First-principles data

[HSE06+SOC] FLaO3Se in P21/m, no. 11, conduction electrons: Seebeck coefficient S at T = 600 K and doping concentration 1e+18 cm⁻³ = -745 μV/K, Seebeck coefficient S at T = 600 K and doping concentration 1e+19 cm⁻³ = -546 μV/K, Seebeck coefficient S at T = 600 K and doping concentration 1e+20 cm⁻³ = -350 μV/K, Seebeck coefficient S at T = 600 K and doping concentration 1e+21 cm⁻³ = -163 μV/K
[r²SCAN with HSE06 band edges] hexagonal perovskite BaNiO3, O-site Cl, in the growth that favours it most (remark: further charges may be stable): energy of defect formation with the Fermi level at the gap centre = 1.78 eV
[r²SCAN] BaGeSr2 in Cmcm, no. 63: electronic density of states at the Fermi level N(EF) = 0.28 per eV per atom, unrenormalised electronic heat capacity coefficient = 2.64 mJ/(mol K²)
[G0W0 and the Wannier-Mott model, for the lowest exciton, which may be dark or indirect] Ga4SnS7 in Pc, on the r2SCAN structure (remark: estimated for the indirect exciton, with the direct one at 3.80 eV, and with the binding by the Wannier–Mott model): calculated optical energy gap = 3.60 eV; vs measured: band gap 3.1 eV (monoclinic)
[r²SCAN] Ag3AlGa2Se6 in I-4, no. 82: polaron mass for holes = 0.57 m_0
[r²SCAN] F6NaOsRb in P312, no. 149: electric field gradient Vzz at Os = 40.3 ×10²¹ V/m², EFG asymmetry (Os) = 0.41, modulus of the osmium nuclear quadrupole coupling e²Qq/h = 839 MHz, highest pure quadrupole resonance frequency of osmium = 431 MHz
[r²SCAN] CaIrSn in Pnma, no. 62: electric field gradient Vzz at Ir = 16.4 ×10²¹ V/m², EFG asymmetry (Ir) = 0.21
[r²SCAN] B3F3Li2O4 in P212121, no. 19, at 300 K: κ_lat = 1.5 W m-1 K-1, monoisotopic lattice thermal conductivity = 1.5 W m-1 K-1, lattice thermal diffusivity αL = 0.66 mm²/s, heat-capacity-weighted mean anharmonic linewidth relative to frequency (%) = 3.6
[r²SCAN] Au2Mg3Zn in P4/mmm, no. 123, 197Au Mössbauer resonance: Au Mössbauer ΔEQ = -0.31 mm/s, electric field gradient Vzz at Au = -2.96 ×10²¹ V/m², EFG asymmetry (Au) = 0.00
[r²SCAN with HSE06 band edges] tetragonal WO3 in P4/ncc, W vacancy, in the growth that favours it most (remark: The perfect crystal gains by a distortion that a defect or a carrier set off in another calculation, so it is probably unstable at 0 K, and these numbers are for the undistorted form): formation energy E_f of the defect with charge +1 for a Fermi level at the top of the valence band = 5.85 eV, formation energy E_f of the defect with charge -1 for a Fermi level at the top of the valence band = 8.78 eV, formation energy E_f of the defect with charge -2 for a Fermi level at the top of the valence band = 10.29 eV
[r²SCAN] AuGe4La2Pd3 in P-4m2, no. 115, 197Au Mössbauer resonance: Au Mössbauer ΔEQ = -0.51 mm/s, electric field gradient Vzz at Au = -4.82 ×10²¹ V/m², EFG asymmetry (Au) = 0.00
[r²SCAN+rVV10] cubic Co(100)/orthorhombic Cr3C2(001) interface: W_sep = 4.50 J/m²
[r²SCAN] AuS6Ti3 in R-3, no. 148, 197Au Mössbauer resonance: Au Mössbauer ΔEQ = -0.29 mm/s, electric field gradient Vzz at Au = -2.76 ×10²¹ V/m², EFG asymmetry (Au) = 0.00
[HSE06 with a spin-orbit shift] MoSeTe/Bi2Se3 van der Waals heterostructure (remark: unreliable, as it has next to no gap): calculated Eg(Bi2Se3) = 0.792 eV, calculated Eg(MoSeTe) = 1.592 eV
[r²SCAN with HSE06 band edges] zircon-type O4ScV in I41/amd, no. 141, Sc-site Sm, in the growth that favours it most (remark: further charges may be stable): energy of defect formation with the Fermi level at the gap centre = 0.51 eV
[r²SCAN with HSE06 band edges] ε-Ag2O11V4 in C2/m, no. 12, vanadium-site Si, site 4i at 0.37 0 0.58, in equilibrium with the phases into which the crystal would decompose: formation energy E_f of the defect with charge -1 for a Fermi level at the top of the valence band = 3.41 eV
[r²SCAN+SOC] BaS3Te in Pnma, no. 62: Seebeck coefficient Sb of the undoped material at 900 K = -415 μV/K, Seebeck coefficient Sc of the undoped material at 900 K = 530 μV/K
[r²SCAN] Au2BiPd3 in Cmmm, no. 65, 197Au Mössbauer resonance: Au Mössbauer ΔEQ = -0.85 mm/s, electric field gradient Vzz at Au = -7.94 ×10²¹ V/m², EFG asymmetry (Au) = 0.26
[r²SCAN+rVV10 with HSE06 band edges] cubic Pt(110)/monoclinic Bi2In4S9(001) interface (remark: this method failed a lab check: a barrier's change between two metals on one substrate): ΦBn = 0.72 eV
[r²SCAN with HSE06 band edges] cubic Cu3N, Li interstitial defect, in equilibrium with the phases into which the crystal would decompose (remark: Its formation energy is below zero at every Fermi level, so either the crystal takes up this defect in bulk, or a competing phase that would limit it isn't listed): energy of defect formation with the Fermi level at the gap centre = -0.70 eV
[r²SCAN] YAgAu2Zn2 in P-3m1: electric field gradient Vzz at Au = 18.7 ×10²¹ V/m², EFG asymmetry (Au) = 0.00
[r²SCAN] berlinite (AlO4P) in P3121, no. 152, at 600 K: wavenumber below which modes carry 50% of the heat in a polycrystal with 100 nm grains = 85 1/cm, wavenumber below which modes carry 90% of the heat in a polycrystal with 100 nm grains = 346 1/cm
[r²SCAN+SOC] MoSe2Te4W2 in P3m1, no. 156: spin splitting ΔEVB = 490 meV
[HSE06+SOC] interface of Zn0.625Cd0.375Se0.3125Te0.6875 with InP1−xSbx (x = 0.3125) on GaSb(110) (remark: this method failed a lab check: barrier for electrons): conduction band offset of InP0.6875Sb0.3125 with respect to Zn0.625Cd0.375Se0.3125Te0.6875 = -0.545 eV
[r²SCAN] Ag2AuF6 in P21/c, no. 14: EFG asymmetry (Ag) = 0.38, electric field gradient Vzz at Au = -16.5 ×10²¹ V/m², EFG asymmetry (Au) = 0.33, modulus of the gold nuclear quadrupole coupling e²Qq/h = 218 MHz, highest pure quadrupole resonance frequency of gold = 111 MHz
[r²SCAN+U+rVV10 shifted to the HSE06 gap] Cl4CoLiNa in C2, no. 5: birefringence in the long-wavelength limit = 0.031, double refraction for 589 nm light = 0.031
[r²SCAN with HSE06 band edges] N3NbSr2 in C2/c, no. 15, interstitial Nb, in the growth that favours it most: formation energy E_f of the defect with charge +5 for a Fermi level at the top of the valence band = -4.95 eV, formation energy E_f of the defect with charge +4 for a Fermi level at the top of the valence band = -3.37 eV, formation energy E_f of the defect with charge +3 for a Fermi level at the top of the valence band = -2.28 eV, formation energy E_f of the defect with charge +2 for a Fermi level at the top of the valence band = -0.68 eV, formation energy E_f of the defect with charge +1 for a Fermi level at the top of the valence band = 1.32 eV, formation energy E_f of the defect with charge 0 for a Fermi level at the top of the valence band = 3.70 eV
[r²SCAN] BrCoO2Sr in Cmcm, no. 63: TMF = 239 K, Weiss temperature θW = -237 K, energy span of the magnon dispersion = 65 meV, highest magnon speed = 27 km s⁻¹
[HSE] Fe4SeTe3 in Cmm2, no. 35: calculated Eg^dir = 1.37 eV, calculated band gap with SOC = 1.35 eV
[r²SCAN+SOC] Co2Y2Zn in C2/c, no. 15: magnetic anisotropy constant K = 0.19 MJ/m³, magnetocrystalline anisotropy (MCA) = 0.055 meV per magnetic atom
[r²SCAN] Ti6NiCu in I4/mmm: Weiss temperature θW = 0.19 K
[r²SCAN] LaY2Zr in R3m: modulus of the zirconium nuclear quadrupole coupling e²Qq/h = 40.6 MHz, highest pure quadrupole resonance frequency of zirconium = 12.2 MHz